Calculated properties

Au6HfSc5 (space group No. 71) by r2SCAN → N_3d(E_F) of Sc in states/(eV·Sc atom) 0.83, N_5d(E_F) of Hf in states/(eV·Hf atom) 0.95, N_5d(E_F) of Au in states/(eV·Au atom) 0.085
Cu2FeSiSe4 (space group I-42m) by r2SCAN → volume 21.1 Å3/atom
AlIn2F9 (space group No. 150) by r2SCAN → ⟨q_Bader⟩(In) 2.28 e, ⟨q_Bader⟩(Al) 2.65 e, ⟨q_Bader⟩(F) -0.80 e
CuPdMg2 (space group No. 123) by r2SCAN → G-modulus 34.8 GPa, Young's modulus 92.4 GPa, Poisson ratio 0.33, density ρ 5.85 g/cm³, inverse volume compressibility 89.7 GPa, universal elastic anisotropy (A_U) 3.4
CrMnTl2Br6 (space group No. 87) by r²SCAN+U+rVV10 → splitting between the top valence band and the next same-spin band 0.65 eV
AlK3Sb2 (space group No. 72) by r²SCAN+rVV10 → electron effective mass 0.50 m_0
Sn3Ag4MgBa2 (space group No. 115) by r2SCAN (remark: metallic, and in good metals electrons carry most of the heat) → bulk modulus divided by modulus of rigidity 2.43, v_l 3.43 km/s, shear-wave speed c_s 1.77 km/s, Debye-averaged speed of sound 1.98 km/s, Debye temperature T_D 197 K, minimum lattice thermal conductivity κ_min 0.44 W/m·K
Tl3Br7F (space group No. 8) by r²SCAN+rVV10 → formation energy -0.72 eV atom⁻¹